{"formula": "ScGa2AlO6", "sg": "R3", "case": "+2.4% shear strain between [11-20] and [1-100]", "xc": "revPBE", "hole mass (harmonic mean over directions) [m_e]": 2.027}
{"formula": "Na2LiS3", "sg": "Amm2, No. 38", "case": "(001)-plane biaxial strain: +1%", "xc": "PBE", "hole mass (harmonic mean over directions) [m_e]": 0.895}
{"formula": "ZnSnCl6", "sg": "R-3, No. 148", "xc": "PBEsol+D3", "remark": "doubtful", "hole mass (harmonic mean over directions) [m_e]": 0.959}
{"formula": "YTaO4", "sg": "Pmn2_1, No. 31", "xc": "LDA", "remark": "doubtful", "hole mass (harmonic mean over directions) [m_e]": 4.591}
{"formula": "ZnHfP2", "sg": "R3m", "xc": "PBE", "hole mass (harmonic mean over directions) [m_e]": 0.579, "shear modulus (Hill average) [GPa]": 15.38, "Young's modulus (Hill average) [GPa]": 42.65, "elastic constant C11 [GPa]": 98.49, "elastic constant C12 [GPa]": 52.59}
{"formula": "MgB2H8", "sg": "P4_2nm, No. 102", "case": "(100)-plane biaxial strain: +0.5%", "xc": "PBEsol", "hole mass (harmonic mean over directions) [m_e]": 2.023, "energy relative to the unstrained cell [meV/atom]": 0.047, "mean in-plane stress, positive in tension [GPa]": 0.186}
{"formula": "HfGeSi2O8", "sg": "P3m1", "case": "at 1.5 GPa", "xc": "PBE", "hole mass (harmonic mean over directions) [m_e]": 1.764}
{"formula": "In2GaAl3N6", "sg": "Cm", "case": "-1.5% biaxial strain in the (001) plane", "xc": "PBEsol", "remark": "doubtful", "hole mass (harmonic mean over directions) [m_e]": 1.315}
{"formula": "TiSiO4", "sg": "Cmmm", "xc": "r2SCAN", "hole mass (harmonic mean over directions) [m_e]": 1.809}
{"formula": "ZnCdGe2O6", "sg": "R3", "xc": "LDA", "hole mass (harmonic mean over directions) [m_e]": 2.622}
{"formula": "Sc2In2AlN5", "sg": "R3m", "xc": "PBEsol", "remark": "doubtful", "hole mass (harmonic mean over directions) [m_e]": 0.552}
{"formula": "Ba2InNbO6", "sg": "P4/mmm", "case": "-1% biaxial strain in the (001) plane", "xc": "vdW-DF2", "remark": "doubtful: the gap is so narrow that the bands may be inverted", "hole mass (harmonic mean over directions) [m_e]": 0.655}
{"formula": "Cd2MgWO6", "sg": "I4/m, No. 87", "xc": "LDA+U", "hole mass (harmonic mean over directions) [m_e]": 2.713}
{"formula": "NaMgBO3", "sg": "C2/c, No. 15", "case": "under uniaxial strain of +0.5% in the [100] direction", "xc": "GLLB-SC", "remark": "doubtful", "hole mass (harmonic mean over directions) [m_e]": 2.119}
{"formula": "NbW2ReSe8", "sg": "Pmm2", "xc": "rev-vdW-DF2", "hole mass (harmonic mean over directions) [m_e]": 0.992}
{"formula": "ordered Ga0.5Al0.5N", "sg": "Pmn2_1, No. 31", "case": "(100)-plane biaxial strain: -1.5%", "xc": "PBEsol", "hole mass (harmonic mean over directions) [m_e]": 0.625, "energy relative to the unstrained cell [meV/atom]": 6.130, "mean in-plane stress, positive in tension [GPa]": -5.911}